According to r2SCAN+rVV10, Ag3ZrNbS5 in Cm has an atomic volume of 20.1 Å3/atom.
At the r2SCAN+rVV10 level, tetragonal CdSrCs₂I₆ in I4/m shows a shear modulus of 7 GPa and a Young's modulus of 18 GPa.
At the r2SCAN level, monoclinic Sr₂GeO₃ in P2₁/c shows a theoretical minimum direct energy gap of 3.27 eV.
According to r2SCAN, ZnBeSi2N4 in I-4 has a density of 4.18 g/cm³, an energy above the convex hull of competing phases of 51 meV atom⁻¹ and an energy of cohesion of 5.35 eV atom⁻¹.
According to r2SCAN, VRu2B in Cmce has a formation energy of -0.45 eV atom⁻¹.
At the r2SCAN level, MnGa2Al in C2/m (no spin) shows an atomic volume of 13.6 Å3/atom.
At the r2SCAN+U level, tetragonal CoSrO₂ in I-42d shows a formation energy of -2.07 eV atom⁻¹.
At the PBEsol+DMFT at 600 K with a fixed double counting, paramagnetic level, cubic Co₄ZrMg in F-43m (double counting: fixed, bands: pbesol, kelvin: 600) shows a PM-state E_gap (DMFT) of 0.0 eV, a m*/m_DFT from DMFT of 1.58, a DMFT-calculated electronic heat capacity coefficient per f.u. of 28.5 mJ/(mol K²), a largest dynamically screened local magnetic moment along a single axis in the paramagnetic phase (DMFT) of 0.34 μB and a max. local √⟨m_z²⟩ (DMFT) of 1.46 μB.
At the r2SCAN level, orthorhombic WHf₃N₆ in Pna2₁ shows a density of 10.66 g/cm³, an energy above the convex hull of competing phases of 125 meV atom⁻¹ and an energy of cohesion of 6.93 eV atom⁻¹.
According to r2SCAN, cubic Tc₂Mo₂Li₃NaO₁₂ in Pn-3 has an atomic volume of 10.3 Å3/atom.
At the r2SCAN level, the (001) SrI2-type calcium dichloride surface shows a γ_surf of 0.31 J m-2.
According to r2SCAN, Ba2Sr2MnFeTa2O12 in C2/m has a formation energy of -2.98 eV atom⁻¹.
According to r2SCAN, Li2Al3AsS4 in I-4m2 has an atomic volume of 20.3 Å3/atom.
At the r2SCAN level, triclinic HgAs₂S₄ in P1 shows an atomic volume of 25.9 Å3/atom.
At the r2SCAN level, monoclinic ordered Ba₀.₄Ca₀.₆O in P2₁/m shows an atomic volume of 16.7 Å3/atom.
According to HSE06, Mg2Sn3O8 in P63mc has a theoretical electronic band gap of 3.96 eV.
At the HSE06 level, monoclinic TiIn₆MgNa₈S₁₆ in P2/m shows an atomic volume of 20.6 Å3/atom.
According to r2SCAN, rhombohedral Co₃Cu₃Se₈ in R-3m has a density of 6.57 g/cm³, an energy above the convex hull of competing phases of 23 meV atom⁻¹, an energy of cohesion of 3.58 eV atom⁻¹ and a density of states at the Fermi level of 0.48 per eV per atom.
According to r2SCAN, trigonal AlGaLa in P3m1 has a net spin moment of 0.00 Bohr magnetons per atom.
According to r2SCAN, the (001) orthorhombic Pb₅Pd₃La₂ surface in Cmc2₁ (remark: perhaps lowered by a distortion) has a γ_surf of 0.74 J m-2.
At the r2SCAN level, rhombohedral Fe₈Si in R-3 shows a net spin moment of 2.25 Bohr magnetons per atom.
At the r2SCAN+U level, orthorhombic In₂NiSrO₅ in Pbam shows an atomic volume of 12.6 Å3/atom.
According to HSE06+D3, monoclinic GeSb₂Se₅ in P2₁/c has an atomic volume of 26.8 Å3/atom.
According to r2SCAN, tetragonal In₂AuZr₂ in P-4m2 has a density of 9.28 g/cm³, an energy above the convex hull of competing phases of 72 meV atom⁻¹, an energy of cohesion of 4.39 eV atom⁻¹ and a density of states at the Fermi level of 0.34 per eV per atom.